Simulation summary

Task: estimate the r2SCAN result for Ba2RhO4 (space group I4/mmm).
Answer: calculated band gap 0.00 eV

Task: estimate the r2SCAN+U result for the silver iron palladium fluoride AgFePdF6 (space group Pmma).
Answer: density 4.81 g/cm³ and energy above competing phases 60 meV/atom

Q: What does r2SCAN give for the cerium thorium oxide Ce2ThO5 (space group R-3m)?
A: The calculated band gap is 0.58 eV.

Q: What does r2SCAN give for La2Ce3P4Te (space group R-3m)?
A: The density is 5.61 g/cm³, the energy above competing phases is 5 meV/atom, the cohesive energy is 5.38 eV/atom and the states at Fermi level is 0.50 per eV per atom.

Q: What does r2SCAN give for intermetallic Y4MgNi2Bi (space group I4/mcm)?
A: The density is 5.98 g/cm³, the energy above competing phases is -15 meV/atom, the cohesive energy is 4.24 eV/atom and the states at Fermi level is 0.84 per eV per atom.

Task: estimate the r2SCAN result for the cobalt iron oxide Co2FeO4 (space group R-3m).
Answer: net moment 0.00 μB per atom
In experiments on Co2FeO4 (spinel, Fd-3m), the saturation moment per atom is 0.143 μB.

Q: What does r2SCAN give for intermetallic NbCo2Zn (space group I4/mmm)?
A: The net moment is 0.00 μB per atom.

Q: What does r2SCAN+U give for the zinc manganese oxide ZnMnO2 (space group P3m1)?
A: The energy of formation is -1.82 eV per atom.

Q: What does r2SCAN give for ordered Na0.5Li0.5ScO2 (space group Imma)?
A: The net moment is 0.00 μB per atom.

Q: What does r2SCAN+rVV10 give for the calcium lanthanum antimonide Ca4LaSb4 (space group P6322)?
A: The density is 4.72 g/cm³, the energy above competing phases is 163 meV/atom, the cohesive energy is 3.81 eV/atom and the states at Fermi level is 0.45 per eV per atom.

Q: What does constrained RPA (on PBEsol's bands without spin) give for VO2 (space group Pca21)?
A: The repulsion U in the frontier d bands by constrained RPA is 2.8 eV, the Hund's coupling J in the frontier d bands by constrained RPA is 0.39 eV, the ratio U/W of the frontier d bands by constrained RPA is 1.26 and the ratio of the cost of moving an electron between two ions to its orbitals' spread by hopping is 0.96.

Task: estimate the r2SCAN+rVV10 result for Fe4AlSi5 (space group Pmma).
Answer: net moment 0.00 μB per atom